Calculated properties

crystal  space group  method  remark  alloy formation enthalpy from the C2/m parent compounds Zn<sub>2</sub>V<sub>2</sub>O<sub>7</sub> and Hg<sub>2</sub>V<sub>2</sub>O<sub>7</sub> [meV atom⁻¹]
ZnHg<sub>3</sub>V<sub>4</sub>O<sub>14</sub>  C2, No. 5  PBEsol  doubtful: the cell and its end members may not have kept one structure  5.006
Zn3HgV4O14  C2  r²SCAN  doubtful: the cell and its end members may not have kept one structure  7.338